Simulation summary

Task: estimate the PBEsol result for the neutral aluminum vacancy (next to 6 Al and 6 Co) in Al5Co2 (P6_3/mmc) (28-atom host supercell, Al-rich regime).
Answer: energy of formation 2.40 eV

Task: estimate the PBEsol result for the (110) surface of HfZrCN (P4/mmm) (6.9 Å film).
Answer: average nearest-neighbor distance ⟨d_NN⟩ 2.227 Å, geometric slab thickness excluding atomic radii 4.725 Å and minimum distance between any two atoms 2.151 Å

Task: estimate the r2SCAN result for the (100) surface of Ca2CuO2Cl2 (I4/mmm) (5.7 Å film).
Answer: DOS within ~0.2 eV of E_F 0.248 states/eV per atom

Q: What does PBEsol give for the (110) face of CaGeN2 (I-42d) (5.7 Å slab)?
A: The IP is 4.39 eV.